DFT results

Q: What does r²SCAN+rVV10 give for TaVO4 in I4_1md?
A: The largest atomic spin magnetic moment is 1.611 Bohr magnetons.

Task: estimate the hybrid DFT (HSE06) result for TiCrSi3C5 in P3m1 (-1% biaxial strain in the (0001) plane).
Answer: largest atomic spin magnetic moment 2.092 Bohr magnetons, energy difference ΔE with respect to the unstrained lattice 3.358 meV atom⁻¹ and average in-plane normal stress (+ tensile, − compressive) -4.925 GPa